DFT results

At the PET-OMat-S (machine-learned potential) level, neutral Sr_i in strontium calcium yttrium selenide SrCa2YSe4 [No. 10] (32-atom cell, from the pure elements) shows a defect formation energy of 4.22 eV.